Calculated properties

CCSD(T)//ωB97X-D3(BJ) gives the dissociative attachment process e + GeBrI3 → Br⁻ + GeI3 in the gas phase (remark: not checked against measurements) a thermochemical threshold Eth(0 K) of -0.34 eV.

r2SCAN-D4//ωB97X-D3(BJ) gives the gas-phase dissociative ionization e⁻ + ZrCl(NMe2)2 → ZrCl(NMe2) + NMe2⁺ + 2 e⁻ (remark: not checked against measurements; a ground state's spin is unsure; the ion is taken intact, though it has a lower isomer) a thermochemical threshold Eth(0 K) of 12.43 eV.

B2GP-PLYP-D3(BJ)//ωB97X-D3(BJ) gives the gas-phase ion-pair formation e⁻ + InCl(NMe2)2 → InCl(NMe2)⁺ (as loosely held pieces) + NMe2⁻ + e⁻ (remark: not checked against measurements) a thermochemical threshold Eth(0 K) of 7.02 eV.

PBE0-D3(BJ)//ωB97X-D3(BJ) predicts that the gas-phase DEA channel Si2H5(NiPr2) + e⁻ → SiH2(NiPr2) + SiH3⁻ (parent molecule: (diisopropylamino)disilane) (remark: not checked against measurements) has a thermochemical threshold Eth(0 K) of 1.71 eV.

ωB97M-V//ωB97X-D3(BJ) predicts that the gas-phase dissociative electron attachment e⁻ + CoCl2(NHMe2) → CoCl(NHMe2) + Cl⁻ (remark: not checked against measurements) has a thermochemical threshold Eth(0 K) of 0.16 eV.

B2GP-PLYP-D3(BJ)//ωB97X-D3(BJ) predicts that the gas-phase dissociative electron attachment e⁻ + SiH2(iBu) → SiH2 + iBu⁻ (remark: not checked against measurements) has a thermochemical threshold Eth(0 K) of 2.68 eV.

B2GP-PLYP-D3(BJ)//ωB97X-D3(BJ) predicts that the ReOBr + O⁺ + 2e⁻ channel in the electron ionization of gas-phase ReO2Br (remark: not checked against measurements) has a thermochemical threshold Eth(0 K) of 20.70 eV.

r2SCAN-D4//ωB97X-D3(BJ) predicts that the dissociative attachment process e + MgF2 → F⁻ + MgF in the gas phase (remark: not checked against measurements) has a thermochemical threshold Eth(0 K) of 2.57 eV.

CCSD(T)//ωB97X-D3(BJ) gives the gas-phase dissociative ionization e⁻ + n-Si4H10 → Si2H5⁺ + Si2H5 + 2 e⁻ (parent molecule: tetrasilane) (remark: not checked against measurements) a thermochemical threshold Eth(0 K) of 10.79 eV.

B2GP-PLYP-D3(BJ)//ωB97X-D3(BJ) gives SeF(g) + e⁻ → Se⁻(g) + F(g) (remark: not checked against measurements) a thermochemical threshold Eth(0 K) of 1.41 eV.

ωB97M-V//ωB97X-D3(BJ) predicts that the gas-phase dissociative ionization e⁻ + InMe2Cl → InMeCl + CH3⁺ + 2 e⁻ (remark: not checked against measurements) has a thermochemical threshold Eth(0 K) of 12.44 eV.

PBE0-D3(BJ)//ωB97X-D3(BJ) gives the gas-phase dissociative electron attachment e⁻ + GaMe2(OH2) → GaMe(OH2)⁻ (as loosely held pieces) + CH3 (remark: not checked against measurements) a thermochemical threshold Eth(0 K) of 1.38 eV.

r2SCAN-D4//ωB97X-D3(BJ) gives the gas-phase dissociative ionization e⁻ + Ru(CO)3(NMe3) → Ru(CO)3⁺ + NMe3 + 2 e⁻ (remark: not checked against measurements) a thermochemical threshold Eth(0 K) of 9.34 eV.

PBE0-D3(BJ)//ωB97X-D3(BJ) predicts that the gas-phase dissociative ionization e⁻ + n-C4F9 → 1-C4F8⁺ + F + 2 e⁻ (parent molecule: nonafluorobutyl radical) (remark: not checked against measurements) has a thermochemical threshold Eth(0 K) of 12.60 eV.

r2SCAN-D4//ωB97X-D3(BJ) gives the formation of the CF3CO⁺/CF3CO2⁻ ion pair in electron collisions with free (CF3CO)2O molecules (parent molecule: trifluoroacetic anhydride) (remark: not checked against measurements) a thermochemical threshold Eth(0 K) of 8.15 eV.

ωB97M-V//ωB97X-D3(BJ) predicts that the gas-phase ion-pair formation e⁻ + W(CO)5(OH2) → W(CO)5⁻ + H2O⁺ + e⁻ (remark: not checked against measurements) has a thermochemical threshold Eth(0 K) of 11.30 eV.